DFT results

1. Ge(111) with a single hydrogen atom chemisorbed on each first-layer germanium atom, etch step (*Ge)GeH2Cl → *GeH + GeHCl(g) (GeHCl leaving), 1.25 nm² cell: HSE06-D3(BJ)//r²SCAN+rVV10 (remark: r2SCAN+rVV10 missed its lab check on desorption) reaction energy E_rxn with the separated products as the final state 1.94 eV
2. reaction Sc(CH3NC(CH3)NCH2)Cp2* → ScCp2* + CH3NC(CH3)NCH2* on Sc/Si-terminated ScSi(010) (axes c < a < b): optB88-vdW//rev-vdW-DF2 (remark: this method puts whole depositions too far uphill; an adsorbate's ring lies on the surface, and has nearly left its metal) energy of reaction with all species adsorbed separately 0.24 eV
3. the reaction CH3CH2I* → CH2CH2I* + H* on Ir(111) precovered with 7.8 Cl per nm², 1.03 nm² cell: r²SCAN+rVV10//rev-vdW-DF2 (remark: not checked against measurements; the search may have missed a lower arrangement of the layer) energy of reaction with all species adsorbed separately 1.11 eV
4. amorphous GeSe, reaction Ge-Ge + H2O → Ge-OH + H-Ge of one molecule with one Ge-Ge bond, at one 2.5 Å bond picked as typical, with the attacked Ge bonded to 2 Se and 2 Ge, and the leaving Ge to 2 Se and 2 Ge at angles of 92°, 99° and 144° to the bond: r²SCAN on r²SCAN+rVV10 geometries (remark: the same calculation in r2SCAN+rVV10 missed its lab check on reaction energies; a learned potential made the glass) E(product) − E(empty glass) − E(free molecule) 0.87 eV